formula & system & method & remark & result \\
\hline
amorphous indium gallium zinc oxide with an atomic ratio of In:Ga:Zn = 1:3:2 & O atom (bonded to 1 Ga and 2 Zn; 3.47 Å from the defect) at interstitial H (charge -1; as a hydroxyl; nearest metals Zn at 2.4 Å, Ga at 2.4 Å, In at 2.7 Å, Zn at 2.8 Å and Zn at 2.8 Å) & HSE06 on r²SCAN geometries & such values missed their lab check; a learned potential made the glass; metals trap two of the electrons, and in HSE06 such forms are almost never as stable as charge +1 & ¹⁷O C_Q -2.89 MHz \\
InGaZnO$_4$ in a low-density amorphous state at 4.75 g/cm³ & O atom (bonded to 2 In and 1 Ga; 3.37 Å from the defect) at an O vacancy with one H 3.0 Å away (charge -1; as H on metal; the missing O was bonded to 2 In and 1 Zn; the metals nearest to the vacant site are In at 1.4 Å, In at 2.4 Å, Zn at 2.6 Å, Ga at 3.1 Å and In at 3.7 Å) & r2SCAN & such values missed their lab check; a learned potential made the glass; metals trap two of the electrons, and in HSE06 such forms are almost never as stable as charge +1 & ¹⁷O C_Q 5.01 MHz; quadrupolar asymmetry parameter η$_Q$ 0.60 \\
amorphous In-Ga oxide (In:Ga = 1:1) & O atom (bonded to 3 In; 3.03 Å from the defect) at an O vacancy with one H 2.6 Å away (charge -1; as H on metal; the missing O was bonded to 2 In and 1 Ga; the metals nearest to the vacant site are Ga at 1.6 Å, In at 1.9 Å, In at 2.0 Å, Ga at 3.6 Å and In at 3.7 Å) & LAK on r²SCAN geometries & such values missed their lab check; a learned potential made the glass; metals trap two of the electrons, and in HSE06 such forms are almost never as stable as charge +1 & ¹⁷O C_Q 3.88 MHz \\
amorphous indium gallium zinc oxide with an atomic ratio of In:Ga:Zn = 2:1:2 & O atom (neighbours Zn at 1.88 Å (which has 4 O), Zn at 1.88 Å (4 O), In at 2.03 Å (5 O); 2.48 Å from the defect) at interstitial H (charge -1; as H on metal; nearest metals In at 1.8 Å, In at 2.0 Å, Zn at 2.4 Å, Zn at 2.7 Å and In at 3.2 Å) & r2SCAN & such values missed their lab check; a learned potential made the glass; usually not the lowest form at this charge & ¹⁷O C_Q 4.48 MHz; quadrupolar asymmetry parameter η$_Q$ 0.65 \\
In-Ga-O in the amorphous phase (In:Ga at. ratio 1:5) & O atom (bonded to 1 In and 2 Ga; 3.88 Å from the defect) at interstitial H (charge -1; as H on metal; nearest metals In at 1.8 Å, Ga at 2.5 Å, Ga at 2.7 Å, Ga at 2.9 Å and Ga at 3.0 Å) & HSE06 on r²SCAN geometries & such values missed their lab check; a learned potential made the glass; usually not the lowest form at this charge & ¹⁷O C_Q 5.72 MHz \\
amorphous In-Ga-Zn oxide (In:Ga:Zn = 3:2:1) & O atom (bonded to 3 In and 1 Ga at 1.86 to 2.40 Å), defect-free, quenched sample 5 & r²SCAN with semicore states & such values missed their lab check; a learned potential made the glass & ¹⁷O C_Q 2.59 MHz \\
amorphous In-Ga-Zn oxide (In:Ga:Zn = 1:2:1) & O atom (bonded to 1 In and 2 Ga; 3.39 Å from the defect) at interstitial H (charge -1; as a hydroxyl; nearest metals Zn at 2.5 Å, Zn at 2.5 Å, Ga at 2.6 Å, Ga at 2.6 Å and Ga at 2.9 Å) & r2SCAN & such values missed their lab check; a learned potential made the glass; metals trap two of the electrons, and in HSE06 such forms are almost never as stable as charge +1; includes a lasting rearrangement of the glass & ¹⁷O C_Q 4.85 MHz; quadrupolar asymmetry parameter η$_Q$ 0.88 \\
amorphous indium gallium zinc oxide with an atomic ratio of In:Ga:Zn = 2:3:1 & O atom (neighbours Ga at 1.83 Å (which has 4 O), Ga at 1.91 Å (5 O), Zn at 1.91 Å (4 O); 1.79 Å from the defect) at an O vacancy (charge +2; the missing O was bonded to 1 In, 1 Ga and 1 Zn; nearest metals Zn at 1.7 Å, Ga at 1.9 Å, In at 2.3 Å, Ga at 3.5 Å and Ga at 3.8 Å) & LAK on r²SCAN geometries & such values missed their lab check; a learned potential made the glass & ¹⁷O C_Q 4.77 MHz; quadrupolar asymmetry parameter η$_Q$ 0.51 \\